DFT results

1. Y3Si5 on BeTe(001): r2SCAN with HSE06 band edges (remark: this method failed a lab check: a barrier's change between two contacts on one III–V crystal; this method failed a lab check: a barrier's change between two nitrides or other such compounds on Si or Ge) n-type Schottky barrier height 2.07 eV, p-type Schottky barrier height 0.340 eV
2. P-3m1 Ti2O(0001) on P63/mmc Li3P(0001), fit 3: r2SCAN+rVV10 with HSE06 band edges (remark: this method failed a lab check: a barrier's change between two metals on one substrate) n-type Schottky barrier height -0.333 eV, p-type Schottky barrier height 1.62 eV
3. interface between a-HfO$_2$ and GaN: r2SCAN with hybrid band edges (remark: a learned potential made the glass; this method failed a lab check: barrier for electrons) conduction band offset (barrier for electrons) 2.06 eV [lab value: the interface of HfO2 with GaN: conduction band offset = 0.5 eV (in size)]
4. YSb (100) deposited on BAs (100), fit 2: r2SCAN+rVV10 with HSE06 band edges (remark: this method failed a lab check: a barrier's change between two metals on one substrate) n-type Schottky barrier height 1.55 eV, p-type Schottky barrier height 0.205 eV
5. C49-TiSi2 on Ga2AsSb(110): r2SCAN with HSE06 band edges (remark: this method failed a lab check: a barrier's change between two contacts on one III–V crystal; this method failed a lab check: a barrier's change between two nitrides or other such compounds on Si or Ge) n-type Schottky barrier height 0.163 eV, p-type Schottky barrier height 0.249 eV
6. Y$_3$Ge$_5$/GaAs (001) interface: r2SCAN with HSE06 band edges (remark: this method failed a lab check: a barrier's change between two contacts on one III–V crystal; this method failed a lab check: a barrier's change between two nitrides or other such compounds on Si or Ge) n-type Schottky barrier height 0.284 eV, p-type Schottky barrier height 0.942 eV
7. TaO$_2$ (110) deposited on cubic ZnS (110): r2SCAN+rVV10 with HSE06 band edges (remark: this method failed a lab check: a barrier's change between two metals on one substrate) n-type Schottky barrier height 0.584 eV, p-type Schottky barrier height 2.82 eV
8. RuO$_2$ (100) deposited on ZnSb$_2$O$_6$ (100), fit 3: r2SCAN+rVV10 with HSE06 band edges (remark: this method failed a lab check: a barrier's change between two metals on one substrate) n-type Schottky barrier height 0.103 eV, p-type Schottky barrier height 2.71 eV
9. Pt (111) deposited on Li$_3$Sb (111): r2SCAN+rVV10 with HSE06 band edges (remark: this method failed a lab check: a barrier's change between two metals on one substrate) n-type Schottky barrier height 1.05 eV, p-type Schottky barrier height -0.0172 eV
10. Nb$_2$CS$_2$ contact to monolayer PtSe$_2$: r2SCAN+rVV10 with HSE06 band edges (remark: this method failed a lab check: a barrier's change between two contacts, against spectra) n-type Schottky barrier height 1.34 eV, p-type Schottky barrier height 0.406 eV
11. ScAl$_3$ (110) deposited on tetragonal GeO$_2$ (110), fit 2: r2SCAN+rVV10 with HSE06 band edges (remark: this method failed a lab check: a barrier's change between two metals on one substrate) n-type Schottky barrier height 0.268 eV, p-type Schottky barrier height 3.48 eV
12. Re(0001) on Nb2O5(110) (B-type pentoxide structure): r2SCAN+rVV10 with HSE06 band edges n-type Schottky barrier height 0.691 eV